DFT results

PdPtAgGa (I4/mmm) by HSE -> formation energy per atom -0.6 eV/atom
NaLi2Lu3S6 (C2/m) by r²SCAN -> formation energy per atom -2.1 eV/atom
GaIn$_{4}$P$_{2}$As$_{3}$ (Imm2) by PET-MAD-S 1.6 (machine-learned potential) -> formation energy per atom -0.4 eV/atom
Zr4In3 (P6/mmm) by GGA-PBEsol -> formation energy per atom -0.3 eV/atom
Hf$_{3}$ZrS$_{2}$ (P-3m1) by optPBE-vdW -> formation energy per atom -1.1 eV/atom
GaAl$_{3}$N$_{3}$Sb (Amm2) by r²SCAN -> formation energy per atom -0.5 eV/atom
LiYAuGa (F-43m) by RPA@r2SCAN -> formation energy per atom -0.6 eV/atom
Ta$_{2}$VC$_{3}$ (P4/nmm) by PET-OMat-S (machine-learned potential) -> formation energy per atom -0.6 eV/atom
KLi$_{2}$As (R-3m) by LDA -> formation energy per atom -0.7 eV/atom
MgCdSe$_{2}$ (Pmc2$_{1}$) by GGA-PBEsol -> formation energy per atom -0.9 eV/atom
BaCe$_{2}$Se$_{3}$ (P-3m1) by GGA-PBEsol -> formation energy per atom -1.8 eV/atom
GaAsO$_{3}$ (R3m) by r²SCAN -> formation energy per atom -1.6 eV/atom